Task: estimate the ωB97X-D3(BJ) result for gaseous W(CO)4(py)⁺ (doublet, cation of: tetracarbonyl(pyridine)tungsten).
Answer: largest ∠C–W–N 146 °